DFT results

InAlSe₂ [R3m], neutral Se vacancy defect (Vac_Se) (site 2 of 2), 28-atom host supercell / DFT-PBEsol / mean outward displacement of first-shell atoms from the defect site 0.252 Å / maximum change in position of a host atom 0.372 Å
Zn₈S₄Se₃Te [Pmm2], neutral Zn vacancy defect (Vac_Zn) (site 5 of 5), 32-atom host supercell / DFT (r2SCAN) / mean outward displacement of first-shell atoms from the defect site -0.021 Å / maximum change in position of a host atom 0.093 Å
Pt₃NiAl₅ [P3m1], neutral Al-on-Ni antisite (Al_Ni), 36-atom host supercell / DFT (r2SCAN) (remark: doubtful: a label or description may not fit the structure that was computed) / mean outward displacement of first-shell atoms from the defect site 0.020 Å
Al₃B₂As₅ [R3m], neutral B vacancy defect (Vac_B) (site 1 of 2), 70-atom host supercell / DFT (r2SCAN) (remark: doubtful: the cells may differ in a second way, such as a distortion that only some of them made, so their differences needn't come from the stated change) / mean outward displacement of first-shell atoms from the defect site 0.080 Å / maximum change in position of a host atom 0.555 Å
Be₃HgZn₂Te₆ [P3m1], neutral Te vacancy defect (Vac_Te) (next to 3 Be and 1 Hg), 36-atom host supercell / DFT (r2SCAN) / mean outward displacement of first-shell atoms from the defect site -0.397 Å / maximum change in position of a host atom 2.821 Å
CaCdPH [P6₃mc], neutral H vacancy defect (Vac_H), 32-atom host supercell / DFT (r2SCAN) / mean outward displacement of first-shell atoms from the defect site -0.176 Å / maximum change in position of a host atom 0.176 Å
YNi3Si2 [P63/mmc], neutral Si vacancy, 36-atom cell / DFT (r2SCAN) / mean outward displacement of first-shell atoms from the defect site -0.089 Å / maximum change in position of a host atom 0.447 Å
W₂Se₃Te [P3m1], neutral W vacancy defect (Vac_W) (site 3 of 4), 36-atom host supercell / r²SCAN+rVV10 / mean outward displacement of first-shell atoms from the defect site -0.035 Å / maximum change in position of a host atom 0.184 Å
In₆GaPAs₆ [P1], neutral In vacancy defect (Vac_In) (site 4 of 6), 42-atom host supercell / DFT (r2SCAN) / mean outward displacement of first-shell atoms from the defect site -0.219 Å / maximum change in position of a host atom 0.329 Å
TaRu₃B [Pm3̄m], neutral Ta vacancy defect (Vac_Ta), 35-atom host supercell / DFT (r2SCAN) / mean outward displacement of first-shell atoms from the defect site 0.101 Å / maximum change in position of a host atom 0.118 Å
LaMnIn₅ [P4/mmm], neutral In vacancy defect (Vac_In) (11-fold site), 28-atom host supercell / DFT (r2SCAN) / mean outward displacement of first-shell atoms from the defect site -0.047 Å / maximum change in position of a host atom 0.152 Å
Ca2La4As3N2 [I4/mmm], neutral La vacancy, 33-atom cell / DFT (r2SCAN) / mean outward displacement of first-shell atoms from the defect site 0.215 Å / maximum change in position of a host atom 0.678 Å
SrCaNiZn [R3m], neutral Zn-on-Ni antisite (Zn_Ni), 28-atom host supercell / DFT (r2SCAN) / mean outward displacement of first-shell atoms from the defect site 0.080 Å / maximum change in position of a host atom 0.093 Å
In₃NSb₂ [I4̄m2], neutral In vacancy defect (Vac_In) (next to 4 Sb), 30-atom host supercell / DFT (r2SCAN) / mean outward displacement of first-shell atoms from the defect site -0.498 Å / maximum change in position of a host atom 0.608 Å
CuCoNiS₄ [Imma], neutral Ni-on-S antisite (Ni_S) (next to 1 Co, 1 Cu and 2 Ni), 28-atom host supercell / DFT (r2SCAN) / mean outward displacement of first-shell atoms from the defect site 0.099 Å / maximum change in position of a host atom 0.273 Å
Lu2Si2O7 [P21/c], neutral Si vacancy, 44-atom cell / hybrid DFT (HSE06) / mean outward displacement of first-shell atoms from the defect site 0.161 Å / maximum change in position of a host atom 0.681 Å
Pb₇S₃SeTe₃ [Cm], neutral Pb-on-S antisite (Pb_S) (site 3 of 3), 42-atom host supercell / DFT (r2SCAN) / mean outward displacement of first-shell atoms from the defect site 0.160 Å / maximum change in position of a host atom 0.258 Å
Ba₇Al₄Ge₉ [Fmm2], neutral Ge vacancy defect (Vac_Ge) (site 2 of 5), 40-atom host supercell / DFT (r2SCAN) / mean outward displacement of first-shell atoms from the defect site -0.099 Å / maximum change in position of a host atom 0.249 Å
Ca₂Pt₂Pd₂P₃ [I4̄m2], neutral P vacancy defect (Vac_P) (5-fold site), 36-atom host supercell / DFT (r2SCAN) / mean outward displacement of first-shell atoms from the defect site 0.046 Å / maximum change in position of a host atom 0.200 Å
Sc₃Ag₃InSe₈ [R3̄m], neutral In-on-Sc antisite (In_Sc), 30-atom host supercell / DFT (r2SCAN) / mean outward displacement of first-shell atoms from the defect site 0.045 Å / maximum change in position of a host atom 0.070 Å
CrMn₂C [Cmcm], neutral Mn vacancy defect (Vac_Mn), 24-atom host supercell / DFT (r2SCAN) / mean outward displacement of first-shell atoms from the defect site -0.065 Å / maximum change in position of a host atom 0.121 Å
CdGa₅Al₅O₁₆ [Cm], neutral O vacancy defect (Vac_O) (site 1 of 12), 27-atom host supercell / hybrid DFT (HSE06) / mean outward displacement of first-shell atoms from the defect site -0.128 Å / maximum change in position of a host atom 0.508 Å
BaMnCO3F2 [P63/m], neutral Ba vacancy, 48-atom cell / DFT (r2SCAN) / mean outward displacement of first-shell atoms from the defect site 0.159 Å / maximum change in position of a host atom 0.194 Å
In₂Ga₄As₅Sb [Pm], neutral As-on-Ga antisite (As_Ga) (site 2 of 4), 24-atom host supercell / DFT (r2SCAN) / mean outward displacement of first-shell atoms from the defect site 0.106 Å / maximum change in position of a host atom 0.129 Å